First-principles data

Compound  Space group  System  Theory  Remark  C 1s binding energy shift relative to defect-free bulk in the initial-state approximation (single atom 2.4 Å from the defect centre) [eV]  C 1s binding-energy shift from the defect-free crystal in the initial-state approximation (average of 2 atoms 2.5 Å from the defect center) [eV]  C 1s binding energy shift relative to defect-free bulk in the initial-state approximation (single atom 3.0 Å from the defect centre) [eV]  C 1s binding-energy shift from the defect-free crystal in the initial-state approximation (average of 2 atoms 3.1 Å from the defect center) [eV]  C 1s binding-energy shift from the defect-free crystal in the initial-state approximation (average of 2 atoms 3.6 Å from the defect center) [eV]  C 1s binding energy shift relative to defect-free bulk in the initial-state approximation (single atom 3.8 Å from the defect centre) [eV]
4H-SiC  P63mc  Al on Si's site next to a vacancy of C, 4H polytype, charge -1, on the C site with 4 Si at 1.88 to 1.90 Å and the Si site with 4 C at 1.88 to 1.89 Å  r2SCAN meta-GGA  such values missed their lab check; the ground state's spin is unsure  -0.70  -0.91  -0.60  0.01  -0.30  -0.18